Computed values

r2SCAN run on intermetallic PtCu4In (space group P-6m2) (remark: doubtful: it includes the strain energy of another functional's geometry) finished: formation enthalpy = 0.00 eV atom⁻¹
rev-vdW-DF2 run on Sn4TiS4Se6 (space group P3m1) finished: formation enthalpy = -0.55 eV atom⁻¹
TPSS run on SnBiTe3 (space group P21/m) (remark: doubtful: it includes the strain energy of another functional's geometry) finished: formation enthalpy = -0.21 eV atom⁻¹
SCAN run on barium strontium zirconium oxide (BaSrZr2O6) (space group Amm2) finished: formation enthalpy = -3.66 eV atom⁻¹